Computed values

low-density SiO2 glass, one Ar atom, at one cell's bottleneck, in a ring of 9 Si and 9 O atoms, centred 2.78 Å from the nearest atom of the undisturbed glass, closest contact Ar to O 2.93 Å by PBE0-D3(BJ) on r2SCAN+rVV10 geometries (remark: not checked against measurements; the glass is a bond-switching model) => barrier to permeation (highest point of the easiest path through the glass, relative to the free gas) 0.02 eV, barrier to diffusion (highest point of the easiest path through the glass, relative to the lowest site) 0.25 eV